Computed values

According to BLYP, Pd substituting for Pt (site 2 of 2) in Pt2Al (Pnma) (12.5% Pd) has an electronic DOS in a window of about ±0.4 eV centered on the Fermi energy of 0.351 states/eV per atom.
According to optB86b-vdW, substitutional antimony on the germanium site (site 2 of 8) in Co3Ge8Ni5 (Pm) (site fraction 1/16) has an electronic DOS in a window of about ±0.4 eV centered on the Fermi energy of 0.398 states/eV per atom.
According to SG4, GeNi3PdSi3 (R3) has an electronic DOS in a window of about ±0.4 eV centered on the Fermi energy of 0.400 states/eV per atom.
According to HSE06, Ru6SiV5 (Cmmm) has an electronic DOS in a window of about ±0.4 eV centered on the Fermi energy of 0.734 states/eV per atom.
At the rVV10 level, ordered Ba0.75Ca0.25Mg (P4/mmm) shows an electronic DOS in a window of about ±0.4 eV centered on the Fermi energy of 0.971 states/eV per atom.
According to SCAN, B2 YZn (Pm-3m) has an electronic DOS in a window of about ±0.4 eV centered on the Fermi energy of 0.795 states/eV per atom.
According to HSE12s, PtRh2Zr5 (Fmmm) has an electronic DOS in a window of about ±0.4 eV centered on the Fermi energy of 0.893 states/eV per atom.
According to r2SCAN+rVV10, substitutional manganese on the iron site (site 2 of 4) in CoFe7 (P-6m2) (3.57% Mn substitution) (remark: doubtful: the cells may be in different spin or electronic states, so their differences needn't come from the stated change) has an electronic DOS in a window of about ±0.4 eV centered on the Fermi energy of 1.027 states/eV per atom.